{"formula": "intermetallic TiMnAu₆", "sg": "P4/mmm", "xc": "WC", "DOS near EF (about ±0.2 eV) [states/eV per atom]": 0.793, "DOS spin polarization near EF [%]": -0.53, "maximum atom-resolved spin moment [μ_B]": 4.011}
{"formula": "intermetallic RuCoAg₂Al₆", "sg": "P3m1", "xc": "OFR2", "DOS near EF (about ±0.2 eV) [states/eV per atom]": 0.352}
{"formula": "HTT NiLa₂O₄", "case": "+4.5% strain along the [001] axis, no transverse cell relaxation", "xc": "PBEsol", "remark": "not the ground state", "DOS near EF (about ±0.2 eV) [states/eV per atom]": 0.349, "DOS spin polarization near EF [%]": -70.10, "maximum atom-resolved spin moment [μ_B]": 0.275, "expt.": "unstrained NiLa2O4 (phase not stated): ordered moment 1.68 μB (for Ni, neutron diffraction)"}
{"formula": "intermetallic PtFe", "sg": "R3̄m", "xc": "LDA", "DOS near EF (about ±0.2 eV) [states/eV per atom]": 0.871, "Fermi velocity averaged over the Fermi surface [10⁵ m/s]": 4.028, "DOS spin polarization near EF [%]": -53.66, "maximum atom-resolved spin moment [μ_B]": 2.877, "expt.": "PtFe (CuAuI type, P4/mmm): ordered moment 2.8 μB (for Fe, 300 K, atomically ordered)"}
{"formula": "TaAg", "sg": "Pm-3m", "case": "on the lattice of TaRu", "xc": "PBEsol", "DOS near EF (about ±0.2 eV) [states/eV per atom]": 0.655, "Fermi velocity averaged over the Fermi surface [10⁵ m/s]": 3.616}
{"formula": "platinum telluride PtTe", "sg": "P6₃/mmc", "xc": "AM05", "DOS near EF (about ±0.2 eV) [states/eV per atom]": 0.538, "Fermi velocity averaged over the Fermi surface [10⁵ m/s]": 6.810}
{"formula": "intermetallic Al₃MoRu₂", "sg": "P4/mmm", "case": "in the unit cell of Ti₃MoRu₂", "xc": "r²SCAN", "DOS near EF (about ±0.2 eV) [states/eV per atom]": 0.650, "VRH shear modulus G [GPa]": 80.05, "polycrystalline Young's modulus (Hill) [GPa]": 203.7, "elastic constant C11 [GPa]": 235.6, "elastic constant C12 [GPa]": 105.3, "elastic constant C13 [GPa]": 106.4}
{"formula": "intermetallic Ca₃Al₂In₄", "sg": "C2/m", "xc": "PBEsol", "DOS near EF (about ±0.2 eV) [states/eV per atom]": 0.456}
{"formula": "intermetallic Au₃Sn", "sg": "Fm3̄m", "xc": "WC", "DOS near EF (about ±0.2 eV) [states/eV per atom]": 0.191}
{"formula": "iron selenide", "sg": "P6₃/mmc", "xc": "MN15-L", "DOS near EF (about ±0.2 eV) [states/eV per atom]": 0.917, "Fermi velocity averaged over the Fermi surface [10⁵ m/s]": 2.729, "DOS spin polarization near EF [%]": -42.99, "maximum atom-resolved spin moment [μ_B]": 3.219}
{"formula": "TiRhCu2", "sg": "I4/mmm", "case": "+3% uniaxial strain along [100], other dimensions held", "xc": "BLYP", "DOS near EF (about ±0.2 eV) [states/eV per atom]": 0.508, "Fermi velocity averaged over the Fermi surface [10⁵ m/s]": 3.392, "total energy per atom referenced to zero strain [meV atom⁻¹]": 7.521, "stress along the uniaxial loading direction (positive for tension) [GPa]": 5.655}
{"formula": "InB₃N₄", "sg": "Imm2", "case": "in the unit cell of GaB₃N₄", "xc": "LDA", "DOS near EF (about ±0.2 eV) [states/eV per atom]": 0.043}
{"formula": "intermetallic MgGa₆Al", "sg": "P4/mmm", "case": "external pressure of 2.5 GPa", "xc": "LDA", "DOS near EF (about ±0.2 eV) [states/eV per atom]": 0.362}
{"formula": "Hf₃SiO", "sg": "Cmcm", "case": "in the unit cell of Ti₃SiO", "xc": "HISS", "DOS near EF (about ±0.2 eV) [states/eV per atom]": 0.171}
{"formula": "dimolybdenum nitride", "sg": "P3̄1m", "xc": "r2SCAN+rVV10", "DOS near EF (about ±0.2 eV) [states/eV per atom]": 0.624}
{"formula": "AlGa₂N₂As", "sg": "Imm2", "xc": "LAK", "DOS near EF (about ±0.2 eV) [states/eV per atom]": 0.050}